Simulation summary

formula, symmetry, case, theory, remark, "d_min(Mg–Si), q = +1 [Å]", "Mg displacement from the ideal lattice site, charge state +1 [Å]"
GeSi3, P-4m2, "Mg on Si's site, an ordered alloy, on the 2g site with 2 Si + 2 Ge neighbours at a mean 2.38 Å", hybrid DFT (HSE06), this charge state isn't settled, 2.48, 0.10